[GGA-PBEsol] CaNi4Sb2 (space group P42/mnm, #136), (100)-oriented surface, film thickness 3.8 Å: electron work function = 4.5 eV
[SG4] Ta3Mo8 (space group C2/m, #12), (100)-oriented surface, film thickness 11.3 Å: electron work function = 3.6 eV